We ran MACE-MPA-0 (machine-learned potential) on Pt3Pd3Ge2Si [Amm2, no. 38] (remark: without LO-TO splitting) and found that its ω_max(Γ) is 331 1/cm.